Simulation summary

formula; space group; case; theory; result
Ba5Ag2Sn; Fmmm, orthorhombic; Va_Sn^{×}, 32-atom cell; LDA; electronic DOS in a window of about ±0.4 eV centered on the Fermi energy 0.873 states/eV per atom
Fe3CoPtNi3; Fmmm, orthorhombic; -; PBEsol; "electronic DOS in a window of about ±0.4 eV centered on the Fermi energy 0.924 states/eV per atom; near-EF spin polarization -36.98 %; GH 101.1 GPa; Young's modulus (Voigt–Reuss–Hill average) 263.8 GPa; largest single-site spin moment (m_max) 2.740 μB; νH 0.305"
YCuSi; Pmmm, orthorhombic; -; PBEsol; electronic DOS in a window of about ±0.4 eV centered on the Fermi energy 0.484 states/eV per atom
Hf4Bi2SbP; P-3m1; As substituting for Sb, 1 in 4; SOGGA; electronic DOS in a window of about ±0.4 eV centered on the Fermi energy 0.317 states/eV per atom
La2Sc2Ge2N; I4/mmm; neutral La-on-Sc antisite, 35-atom cell; r2SCAN-L; electronic DOS in a window of about ±0.4 eV centered on the Fermi energy 0.616 states/eV per atom
Sr3Zn11; C2/m, monoclinic; -; vdW-DF2; electronic DOS in a window of about ±0.4 eV centered on the Fermi energy 0.424 states/eV per atom
ZrTi2N3; P-3m1, trigonal; Va_N^{×} (site 2 of 4), 48-atom cell; r2SCAN; electronic DOS in a window of about ±0.4 eV centered on the Fermi energy 0.385 states/eV per atom
In2BSb3; I-4m2, tetragonal; -; LDA; electronic DOS in a window of about ±0.4 eV centered on the Fermi energy 0.155 states/eV per atom
Y2AuZn3Ga4; P-4m2, tetragonal; -; r2SCAN; electronic DOS in a window of about ±0.4 eV centered on the Fermi energy 0.297 states/eV per atom
BaScV2O8; P-3m1; neutral O vacancy (1-fold site), 36-atom cell; EV93; "electronic DOS in a window of about ±0.4 eV centered on the Fermi energy 0.482 states/eV per atom; near-EF spin polarization -11.71 %; total spin magnetic moment of the cell 0.750 μB; largest single-site spin moment (m_max) 0.119 μB"
Pd3NiSe8; C2/m, monoclinic; -; LDA; electronic DOS in a window of about ±0.4 eV centered on the Fermi energy 0.425 states/eV per atom
Mo9Pt2Ag; P2/m, monoclinic; Nb_Mo (site 2 of 4), 1 in 18; PBEsol; electronic DOS in a window of about ±0.4 eV centered on the Fermi energy 0.810 states/eV per atom
NbAl3; Pm-3m; -; HSE06; electronic DOS in a window of about ±0.4 eV centered on the Fermi energy 0.396 states/eV per atom
Ga6N3P2As; Pm, monoclinic; Va_N^{×} (site 3 of 3), 24-atom cell; r2SCAN; electronic DOS in a window of about ±0.4 eV centered on the Fermi energy 0.130 states/eV per atom
MgScCu4; F-43m; -; HSE06; electronic DOS in a window of about ±0.4 eV centered on the Fermi energy 0.366 states/eV per atom
Zr2Ta2MoC5; Cm, monoclinic; -; vdW-DF; electronic DOS in a window of about ±0.4 eV centered on the Fermi energy 0.315 states/eV per atom